Simulation summary

crystal, space group, case, functional, Bi p-orbital character of the CBM in the freestanding monolayer [%], Sb s-projected share of the lowest unoccupied states of the isolated monolayer [%], Sb p-orbital character of the CBM in the freestanding monolayer [%]
orthorhombic Bi3Sb, #62, orbitals: Bi Sb, r2SCAN+D4, 87, 4, 1